Simulation summary

With DFT-PBE, we obtain for VCoSi in Pnma (+1% biaxial strain in the (001) plane, other dimensions held) a calculated E$_g$ of 0.00 eV.